Within PET-MAD-S 1.6 (machine-learned potential), In$_{3}$GaSb$_{4}$ in No. 38 is found to have a transverse speed of sound in a polycrystal of 1.663 km/s and an elastic Debye temperature of 169.5 K. The V$_{\mathrm{B}}$ (q = 0) defect in NbBSe in No. 166 (24-atom cell, chemical potentials of the pure elements) was studied in LDA (remark: doubtful: it includes the strain energy of another functional's geometry), where its formation energy equals 2.69 eV. a (10-10)-oriented Nb$_{2}$ZnAl$_{3}$ surface in No. 194 (film 8.9 angstroms in thickness) was studied in HSE06, where its theoretical band gap equals 0.00 eV. a (001)-oriented SrRhAs surface in No. 198 (film 13.0 angstroms in thickness) was studied in LDA, where its work function equals 3.61 eV. Within r²SCAN, the Te$_{\mathrm{P}}$ defect in rocksalt ScP (1 in every 27 substituted) is found to have a substitution energy of 0.51 eV. The Zr$_{\mathrm{Ba}}$ defect (6-fold site) in gurimite (Ba$_{3}$V$_{2}$O$_{8}$) (Zr doping level: 8.33%) was studied in r2SCAN+D3(BJ)-ATM (remark: doubtful: the cell's symmetry or starting geometry may have kept it from a lower structure), where its largest spin moment on one atom equals 0.222 μB. Within r²SCAN, the (100) surface of Sr2AuCu in P21/m (11.5 Å film) is found to have a mean distance to the nearest neighbour of 2.872 Å, a distance between the film's outermost nuclei of 9.232 Å and a shortest distance between two atoms of 2.607 Å. The P$_{\mathrm{S}}$ defect (site 3 of 4) in Hg$_{2}$Zn$_{3}$S$_{4}$Se in No. 8 (1 in every 20 substituted) was studied in r2SCAN+D3(BJ)-ATM+SOC (remark: doubtful: it includes the strain energy of another functional's geometry), where its substitution energy equals 2.03 eV.